First-principles data

Y$_2$Fe$_3$Al [P6$_3$/mmc] by r2SCAN => reflectivity at 450 nm 52 %, reflectivity at 550 nm 54 %, reflectivity at 633 nm 53 %, reflectivity at 650 nm 54 %
La$_2$Pd$_6$Sn [P$\bar{3}$m1] by r2SCAN => ρλ along the worst axis 23.1 ×10⁻¹⁶ Ω m²